## Ba2Sc2O5 (Ima2)
r²SCAN results
magnetization M: 0.0 μB per atom

## HgNbZrC (P-3m1, No. 164)
r²SCAN results
magnetization M: 0.0 μB per atom

## BeHg4S5 (I-4, No. 82)
r2SCAN+rVV10 results
magnetization M: 0.0 μB per atom

## AlCd8Au6 (R-3, No. 148)
r²SCAN results
magnetization M: 0.0 μB per atom

## AlNaSi2N4 (I-4, No. 82)
r²SCAN results
magnetization M: 0.0 μB per atom

## 1T-NbTe2 (P-3m1)
vdW-DF-cx results
magnetization M: 0.0 μB per atom

## WNbCsO6 (Ima2, No. 46)
r²SCAN results
magnetization M: 0.0 μB per atom

## Fe4GdB (P6/mmm, No. 191)
r²SCAN results
magnetization M: 0.2 μB per atom